Calculated properties

B1 N1 [F-43m], defect pair of a sulfur-on-nitrogen substitution and a nitrogen vacancy defect (SN–VN), charge +1, spin 1/2, about Cs symmetry, nucleus: N with 4 B at 1.54 to 1.56 Å, 3.15 Å from the atom with the most spin, mean of 2 alike / HSE06 (remark: a lower, rearranged state exists) / PAW-sphere p spin population of the atom: 0.012 electrons
monoclinic ZrO2, defect pair of an aluminum-on-zirconium substitution and a chlorine-on-oxygen substitution (AlZr–ClO), charge +1, spin 1/2, on the O site with 3 Zr at a mean 2.09 Å, about C1 symmetry, nucleus: O with 3 Zr at 2.06 to 2.15 Å, 2.73 Å from the atom with the most spin / HSE06 (remark: this charge is never the stable one) / PAW-sphere p spin population of the atom: 0.017 electrons
wurtzite AlN [P63mc], defect pair of a zirconium-on-aluminum substitution and a nitrogen vacancy defect (ZrAl–VN), charge +1, spin 1/2, about Cs symmetry, nucleus: N with 4 Al at 1.90 to 1.96 Å and 1 Zr at 2.79 Å, 2.79 Å from the atom with the most spin / HSE06 / PAW-sphere p spin population of the atom: 0.026 electrons
hexagonal GaN, defect pair of a lithium-on-gallium substitution and a magnesium-on-gallium substitution (LiGa–MgGa), charge -1, spin 1, about Cs symmetry, nucleus: N with 3 Ga at 1.96 Å and 1 Li at 2.27 Å, 3.55 Å from the atom with the most spin / HSE06 / PAW-sphere p spin population of the atom: 0.509 electrons
beta-Ga2O3 [C2/m], Zr on Ga's site next to interstitial O, charge 0, spin 1/2, on the Ga site with 6 O at a mean 2.00 Å, about C1 symmetry, nucleus: O with 3 Ga at 1.84 to 1.94 Å, 2.19 Å from the atom with the most spin / HSE06 (remark: this charge is never the stable one) / PAW-sphere p spin population of the atom: 0.112 electrons
Hf1 O2 [Pca21], defect pair of a silicon-on-hafnium substitution and an oxygen vacancy defect (SiHf–VO), charge -3, spin 1/2, on the O site with 3 Hf at a mean 2.10 Å, about C1 symmetry, nucleus: O with 4 Hf at 2.14 to 2.23 Å, 3.47 Å from the atom with the most spin / HSE06 (remark: the electron may be partly the host's own) / PAW-sphere p spin population of the atom: 0.019 electrons
theta-Al2O3, defect pair of a nitrogen-on-oxygen substitution and an aluminum vacancy defect (NO–VAl), charge +1, spin 1/2, on the Al site with 4 O at a mean 1.77 Å and the O site with 3 Al at a mean 1.83 Å, about C1 symmetry, nucleus: O with 3 Al at 1.74 to 1.90 Å, 2.63 Å from the atom with the most spin / HSE06 / PAW-sphere p spin population of the atom: 0.013 electrons
cassiterite (SnO2), defect pair of a tantalum-on-tin substitution and a tin vacancy defect (TaSn–VSn), charge -2, spin 1/2, about C1 symmetry, nucleus: O with 3 Sn at 2.07 to 2.08 Å, 2.63 Å from the atom with the most spin / HSE06 / PAW-sphere p spin population of the atom: 0.055 electrons
cubic Y2O3 [Ia-3], Ge on Y's site next to interstitial H, charge -1, spin 1/2, on the Y site with 6 O at a mean 2.28 Å, about C1 symmetry, nucleus: O with 3 Y at 2.17 to 2.24 Å, 3.18 Å from the atom with the most spin / HSE06 (remark: this charge is never the stable one) / PAW-sphere p spin population of the atom: 0.013 electrons
rutile TiO2, molybdenum-on-titanium substitution (MoTi), charge 0, spin 1, about C2h symmetry, nucleus: O with 2 Ti at 1.96 to 1.97 Å and 1 Mo at 1.99 Å, 1.99 Å from the atom with the most spin, mean of 2 alike / HSE06 / PAW-sphere p spin population of the atom: -0.003 electrons
rock-salt MgO, silver-on-magnesium substitution (AgMg), charge +2, spin 1/2, about D4h symmetry, nucleus: O with 1 Ag at 2.02 Å and 5 Mg at 2.15 to 2.27 Å, 2.02 Å from the atom with the most spin, mean of 4 alike / HSE06 / PAW-sphere p spin population of the atom: 0.033 electrons
hexagonal La2O3 [P-3m1], defect pair of an aluminum-on-lanthanum substitution and interstitial oxygen (Al_La–O_i), charge +1, spin 1/2, about C1 symmetry, nucleus: O with 4 La at 2.36 to 2.41 Å and 1 O at 2.71 Å, 2.71 Å from the atom with the most spin / HSE06 / PAW-sphere p spin population of the atom: 0.031 electrons
Hf1 O4 Zr1 [Pc], defect pair of a magnesium-on-hafnium substitution and a tantalum-on-hafnium substitution (MgHf–TaHf), polar orthorhombic phase, Hf and Zr in alternate (001) planes, charge 0, spin 1/2, about C1 symmetry, nucleus: O with 2 Hf at 2.02 to 2.21 Å and 1 Zr at 2.17 Å, 2.62 Å from the atom with the most spin / HSE06 / PAW-sphere p spin population of the atom: 0.056 electrons
zinc-blende GaAs [F-43m], O on As's site next to S on As's site, charge +1, spin 1/2, about Cs symmetry, nucleus: O with 3 Ga at 2.01 Å, part of the defect, 3.01 Å from the atom with the most spin / HSE06 (remark: this charge is never the stable one) / PAW-sphere p spin population of the atom: 0.033 electrons
tetragonal SrTiO3, defect pair of a fluorine-on-oxygen substitution and a magnesium-on-titanium substitution (FO–MgTi), charge 0, spin 1/2, on the O site with 4 Sr and 2 Ti at a mean 2.49 Å, about C1 symmetry, nucleus: O with 1 Ti at 2.02 Å, 1 Mg at 2.04 Å and 3 Sr at 2.72 to 2.83 Å, with the most spin / HSE06 (remark: this charge is never the stable one; some of the distortion may be the host's own) / PAW-sphere p spin population of the atom: 0.598 electrons